{"compound": "Mn3TiN3", "space_group": "P4/mmm", "method": "DFT (r2SCAN)", "density [g/cm³]": 5.92, "cohesion energy [eV atom⁻¹]": 5.07, "density of states at the Fermi level [per eV per atom]": 0.30}
{"compound": "MnRuCu3As", "space_group": "P4/nmm", "method": "DFT (r2SCAN)", "density [g/cm³]": 8.95, "energy relative to competing phases [meV per atom]": 158, "cohesion energy [eV atom⁻¹]": 4.05, "density of states at the Fermi level [per eV per atom]": 0.27}
{"compound": "LaMo3N5", "space_group": "P1", "method": "DFT (r2SCAN)", "density [g/cm³]": 7.40, "energy relative to competing phases [meV per atom]": 14, "cohesion energy [eV atom⁻¹]": 5.86, "density of states at the Fermi level [per eV per atom]": 0.17}
{"compound": "NaBiReTcO6", "space_group": "R3", "method": "DFT (r2SCAN)", "density [g/cm³]": 8.44, "energy relative to competing phases [meV per atom]": 136, "cohesion energy [eV atom⁻¹]": 4.97}
{"compound": "Nb2O3", "space_group": "R-3c", "method": "DFT (PBEsol)", "density [g/cm³]": 6.82, "energy relative to competing phases [meV per atom]": 172, "density of states at the Fermi level [per eV per atom]": 0.91}
{"compound": "Y2VTe5", "space_group": "P-1", "method": "r2SCAN+rVV10", "density [g/cm³]": 5.98, "energy relative to competing phases [meV per atom]": 117, "cohesion energy [eV atom⁻¹]": 4.41, "density of states at the Fermi level [per eV per atom]": 0.23}
{"compound": "Ir2MnSi", "space_group": "I4/mmm", "method": "DFT (r2SCAN)", "density [g/cm³]": 14.52, "energy relative to competing phases [meV per atom]": 79, "cohesion energy [eV atom⁻¹]": 6.08, "density of states at the Fermi level [per eV per atom]": 0.28}
{"compound": "akimotoite (MgSiO3)", "space_group": "R-3", "method": "DFT (r2SCAN)", "density [g/cm³]": 3.81, "energy relative to competing phases [meV per atom]": 111, "cohesion energy [eV atom⁻¹]": 5.92, "experiment": "density 3.81 g/cm³ (ilmenite, from X-ray cell)"}